orthorhombic AuCu2Pd2Mn in Pmc21 by r2SCAN meta-GGA => maximum sphere-projected spin moment 4.11 μB, ΔE (lowest non-altermagnetic order minus lowest altermagnetic order) -25 meV per magnetic atom
monoclinic CrYbF5 in C2/c by r2SCAN+U => maximum sphere-projected spin moment 2.75 μB, ΔE (lowest non-altermagnetic order minus lowest altermagnetic order) -122 meV per magnetic atom
tetragonal Pd6FeW in P4/mmm by r2SCAN meta-GGA => maximum sphere-projected spin moment 3.48 μB
hexagonal CrHf6As2 in P-62m by r2SCAN meta-GGA => maximum sphere-projected spin moment 2.04 μB
Mn2NbTe3 in P21/m by r2SCAN+rVV10 => maximum sphere-projected spin moment 4.11 μB
monoclinic AmRa5O6 in C2/m by r2SCAN meta-GGA => maximum sphere-projected spin moment 5.96 μB
monoclinic Mo2Fe2MgO8Cl2 in C2/m by r2SCAN+U => maximum sphere-projected spin moment 3.40 μB
tetragonal Ir4Rh4Ni in I4/mmm by r2SCAN meta-GGA => maximum sphere-projected spin moment 0.46 μB